Calculated properties

crystal & theory & remark & work function of the separated electrode [eV] & unrelaxed work of separation [J m⁻²] \\
\hline
Zr3Mg on amorphous ZrO2 & DFT (r2SCAN) & a learned potential made the glass & 3.503 & 3.021 \\